Simulation summary

formula & symmetry & case & theory & d(Si–N) of the most stretched bond at tensile strain ε = 0% [Å] & d(Si–N) of the most stretched bond at tensile strain ε = 1% [Å] & d(Si–N) of the most stretched bond at tensile strain ε = 2.5% [Å] & d(Si–N) of the most stretched bond at tensile strain ε = 5% [Å] & d(Si–N) of the most stretched bond at tensile strain ε = 7.5% [Å] & d(Si–N) of the most stretched bond at tensile strain ε = 10% [Å] \\
\hline
Si$_{3}$N$_{4}$ (silicon nitride) & P6$_{3}$/m, No. 176 & β-Si$_{3}$N$_{4}$ prototype, stretched along [2-1-13] with all other strains free to relax & DFT-r2SCAN & 1.729 & 1.733 & 1.740 & 1.753 & 1.767 & 1.785 \\